crystal & space group & system & measured & method & result \\
\hline
rhombohedral NdCr$_{19}$O$_{48}$ & R3 & - & - & r²SCAN+U & density 3.12 g/cm³; energy above competing phases 22 meV/atom \\
antifluorite Mg$_{2}$Pb & - & - & density 5.1 g/cm³ (antifluorite) & r2SCAN meta-GGA & density 5.37 g/cm³; energy above competing phases -43 meV/atom; cohesive energy 2.24 eV/atom \\
rhombohedral Sb$_{2}$Te$_{2}$S & R$\bar{3}$m & - & - & r²SCAN+rVV10 & density 5.88 g/cm³; energy above competing phases 2 meV/atom; cohesive energy 2.92 eV/atom \\
orthorhombic AuGe & Cmmm & NSP calculation & - & r2SCAN meta-GGA & density 11.06 g/cm³; cohesive energy 3.47 eV/atom; states at Fermi level 0.287 per eV per atom \\
rhombohedral ordered LuI$_{0.5}$Br$_{2.5}$ & R3m & - & - & r2SCAN meta-GGA & density 3.66 g/cm³; energy above competing phases 14 meV/atom; cohesive energy 4.06 eV/atom \\
tetragonal InBi & P4/mmm & - & - & DFT (PBEsol) & density 9.39 g/cm³; energy above competing phases 37 meV/atom; states at Fermi level 0.55 per eV per atom \\
CsSn2I5 & C2/m & - & - & r²SCAN+rVV10 & density 4.69 g/cm³; energy above competing phases 40 meV/atom; cohesive energy 2.67 eV/atom \\
trigonal Li$_{3}$AgPb$_{2}$Te$_{4}$ & P3m1 & - & - & r²SCAN+rVV10 & density 6.34 g/cm³; energy above competing phases 16 meV/atom; cohesive energy 3.15 eV/atom \\
monoclinic Ag$_{2}$NiGeO$_{4}$ & P2/m & - & - & r²SCAN+U & density 7.19 g/cm³; energy above competing phases -37 meV/atom \\
tetragonal BeGa$_{2}$Se$_{4}$ & I$\bar{4}$ & - & - & r²SCAN+rVV10 & density 5.00 g/cm³; energy above competing phases -10 meV/atom; cohesive energy 3.74 eV/atom \\
cubic AlGe$_{2}$S$_{4}$ & Fd$\bar{3}$m & - & - & r²SCAN+rVV10 & density 3.54 g/cm³; energy above competing phases 193 meV/atom; cohesive energy 3.92 eV/atom; states at Fermi level 0.57 per eV per atom \\
orthorhombic NiP & Pbca & - & - & r2SCAN meta-GGA & density 5.96 g/cm³; energy above competing phases 17 meV/atom; cohesive energy 4.49 eV/atom; states at Fermi level 0.29 per eV per atom \\
rhombohedral Al$_{5}$Se$_{8}$ & R$\bar{3}$m & - & - & r²SCAN+rVV10 & density 4.50 g/cm³; energy above competing phases 105 meV/atom; cohesive energy 3.96 eV/atom; states at Fermi level 0.49 per eV per atom \\
triclinic SbSeS$_{5}$ & P1 & - & - & r²SCAN+rVV10 & density 3.03 g/cm³; energy above competing phases 106 meV/atom; cohesive energy 2.99 eV/atom \\
trigonal YCuZnAsP & P3m1 & - & - & r2SCAN meta-GGA & density 5.79 g/cm³; energy above competing phases 25 meV/atom; cohesive energy 3.99 eV/atom \\
triclinic Ag$_{2}$CuVO$_{4}$ & P1 & - & - & r²SCAN+rVV10 & density 6.26 g/cm³; energy above competing phases 61 meV/atom; cohesive energy 4.67 eV/atom \\
orthorhombic LiMgCoNiGe$_{2}$ & Pmm2 & - & - & r2SCAN meta-GGA & density 5.33 g/cm³; energy above competing phases 17 meV/atom; cohesive energy 3.69 eV/atom; states at Fermi level 0.34 per eV per atom \\
tetragonal Be$_{2}$SiO$_{4}$ & I$\bar{4}$ & - & Be2SiO4 (phenacite, R-3): density 2.99 g/cm³ (theoretical density) & r2SCAN meta-GGA & density 3.06 g/cm³; energy above competing phases 109 meV/atom; cohesive energy 6.26 eV/atom \\
hexagonal TiPdAs & P$\bar{6}$2m & - & - & r²SCAN+rVV10 & density 8.11 g/cm³; cohesive energy 4.94 eV/atom; states at Fermi level 0.129 per eV per atom \\
orthorhombic ordered IrSn$_{0.5}$Ge$_{0.5}$ & Pmmn & - & - & r2SCAN meta-GGA & density 13.62 g/cm³; energy above competing phases 7 meV/atom; cohesive energy 5.63 eV/atom; states at Fermi level 0.29 per eV per atom \\
rhombohedral PbMnO$_{3}$ & R3m & - & - & r²SCAN+U & density 8.29 g/cm³; energy above competing phases 179 meV/atom; states at Fermi level 0.33 per eV per atom \\
monoclinic GaVO$_{4}$ & Pc & - & - & r2SCAN meta-GGA & density 2.70 g/cm³; energy above competing phases 36 meV/atom; cohesive energy 5.44 eV/atom \\
rhombohedral BiAlO$_{3}$ & R3c & - & density 8.201 g/cm³ (perovskite, from unit-cell volume) & r2SCAN meta-GGA & density 8.47 g/cm³; energy above competing phases 53 meV/atom; cohesive energy 5.14 eV/atom \\
Li2Mn3CoNi3Ga2Ge & Imm2 & - & - & r2SCAN meta-GGA & density 7.15 g/cm³; cohesive energy 3.75 eV/atom; states at Fermi level 0.344 per eV per atom \\